Computed values

Compound, Case, Theory, Remark, "log10 k∞ (s⁻¹), upper bound, 200 °C", "log10 k∞ (s⁻¹), upper bound, 300 °C", "log10 k∞ (s⁻¹), upper bound, 400 °C"
gas-phase reaction WO2(OMe)2 → WO2(OMe) + OMe, -, a collision-limit estimate on PBE0-D3(BJ), not checked against measurements, -27.9, -19.7, -13.9
gas-phase reaction Li(Me-amd) → Li + Me-amd, "Me-amd: N,N'-dimethylacetamidinato", a collision-limit estimate on ωB97M(2)//PBE0-D3(BJ), not checked against measurements, -23.7, -16.6, -11.7
gas-phase reaction Ti(NHtBu)(OMe)3 → Ti(OMe)3 + NHtBu, -, a collision-limit estimate on r2SCAN-D4//PBE0-D3(BJ), not checked against measurements, -14.0, -7.8, -3.4
the gas-phase reaction GaMe2(O2CH) → GaMe2 + O2CH, -, a collision-limit estimate on r2SCAN-D4//PBE0-D3(BJ), not checked against measurements, -30.4, -21.7, -15.6
gas-phase reaction SiH3(NEtMe) → SiH2(NEtMe) + H, -, a collision-limit estimate on PBE0-D3(BJ), not checked against measurements, -22.0, -15.2, -10.5
gas-phase reaction [Sr(OtBu)2]2 → 2 Sr(OtBu)2, -, a collision-limit estimate on PBE0-D3(BJ), not checked against measurements, -6.2, -1.2, 2.2
gas-phase reaction Mn(CO)4 → Mn(CO)3 + CO, -, a collision-limit estimate on ωB97M-V//PBE0-D3(BJ), not checked against measurements; the functionals disagree widely; a ground state's spin is unsure, 7.9, 9.9, 11.3
gas-phase reaction ZnMe(NMe2) → Zn(NMe2) + Me, -, a collision-limit estimate on PBE0-D3(BJ), not checked against measurements, -15.6, -9.7, -5.5
gas-phase reaction TaCl3(NH2)2 → TaCl2(NH2)2 + Cl, -, a collision-limit estimate on ωB97M(2)//PBE0-D3(BJ), not checked against measurements, -26.0, -18.5, -13.2
gas-phase reaction Si(NEt2)(OMe)3 → Si(NEt2)(OMe)2 + OMe, -, a collision-limit estimate on PBE0-D3(BJ), not checked against measurements, -33.5, -24.2, -17.7
gas-phase reaction MgEtCl → MgCl + Et, -, a collision-limit estimate on CCSD(T)//PBE0-D3(BJ), not checked against measurements, -8.0, -3.4, -0.2
gas-phase reaction MgCl(OH) → MgCl + OH, -, a collision-limit estimate on PBE0-D3(BJ), not checked against measurements, -30.2, -22.0, -16.3
the gas-phase reaction Si(NH2)3(NMe2) → Si(NH2)3 + NMe2, -, a collision-limit estimate on ωB97M(2)//PBE0-D3(BJ), not checked against measurements, -26.2, -18.1, -12.4
gas-phase reaction InCl2(dmae) → InCl2 + dmae, dmae: 2-dimethylaminoethoxo, a collision-limit estimate on ωB97M(2)//PBE0-D3(BJ), not checked against measurements, -23.9, -16.1, -10.7
gas-phase reaction Mn(dmae)2 → Mn(dmae) + dmae, dmae: 2-dimethylaminoethoxo, a collision-limit estimate on ωB97M-V//PBE0-D3(BJ), not checked against measurements; the functionals disagree widely, -27.2, -18.8, -12.8
gas-phase reaction Ru(acac)2(CO)2 → Ru(acac)2(CO) + CO, acac: acetylacetonato, a collision-limit estimate on ωB97M-V//PBE0-D3(BJ), not checked against measurements, 0.8, 3.8, 5.9
the gas-phase reaction InCl2(NEtMe) → InCl2 + NEtMe, -, a collision-limit estimate on ωB97M(2)//PBE0-D3(BJ), not checked against measurements, -7.0, -2.3, 0.9
gas-phase reaction GaMe2(tBu) → GaMe2 + tBu, -, a collision-limit estimate on ωB97M(2)//PBE0-D3(BJ), not checked against measurements, -11.3, -6.0, -2.3
gas-phase reaction Sn(NEtMe)2 → Sn(NEtMe) + NEtMe, -, a collision-limit estimate on PBE0-D3(BJ), not checked against measurements, -5.5, -0.9, 2.3
gas-phase reaction Al(iBu)3 → Al(iBu)2 + iBu, -, a collision-limit estimate on ωB97M-V//PBE0-D3(BJ), not checked against measurements, -16.5, -9.9, -5.2
the gas-phase reaction InMe2(NHEt) → InMe2 + NHEt, -, a collision-limit estimate on ωB97M(2)//PBE0-D3(BJ), not checked against measurements, -13.7, -8.0, -3.9
gas-phase reaction PMe2(NHtBu) → PMe2 + NHtBu, -, a collision-limit estimate on r2SCAN-D4//PBE0-D3(BJ), not checked against measurements, -11.7, -6.2, -2.3
the gas-phase reaction SbH2I → SbH2 + I, -, a collision-limit estimate on PBE0-D3(BJ), not checked against measurements, -7.5, -3.5, -0.7
gas-phase reaction MoCl(NH2)4 → Mo(NH2)4 + Cl, -, a collision-limit estimate on CCSD(T)//PBE0-D3(BJ), not checked against measurements, -20.6, -14.3, -9.9
gas-phase reaction BCl2(NHEt) → BCl2 + NHEt, -, a collision-limit estimate on ωB97M(2)//PBE0-D3(BJ), not checked against measurements, -41.8, -31.1, -23.6
the gas-phase reaction SiMe3(CH2SiMe3) → SiMe3 + CH2SiMe3, -, a collision-limit estimate on r2SCAN-D4//PBE0-D3(BJ), not checked against measurements, -18.2, -11.4, -6.7
the gas-phase reaction Si(OMe)3(OiPr) → Si(OMe)3 + OiPr, -, a collision-limit estimate on ωB97M(2)//PBE0-D3(BJ), not checked against measurements, -38.4, -28.1, -20.9
gas-phase reaction SiH3(OtBu) → SiH3 + OtBu, -, a collision-limit estimate on ωB97M-V//PBE0-D3(BJ), not checked against measurements, -32.7, -23.7, -17.5
gas-phase reaction GeCl3(NHtBu) → GeCl3 + NHtBu, -, a collision-limit estimate on r2SCAN-D4//PBE0-D3(BJ), not checked against measurements, -12.9, -7.2, -3.1
the gas-phase reaction SbCl2Br → SbCl2 + Br, -, a collision-limit estimate on ωB97M-V//PBE0-D3(BJ), not checked against measurements, -12.4, -7.4, -3.9
the gas-phase reaction AlCl2(NEtMe) → AlCl(NEtMe) + Cl, -, a collision-limit estimate on PBE0-D3(BJ), not checked against measurements, -36.4, -27.1, -20.6
gas-phase reaction InMe2(CH2tBu) → InMe2 + CH2tBu, -, a collision-limit estimate on ωB97M-V//PBE0-D3(BJ), not checked against measurements, -8.7, -3.7, -0.2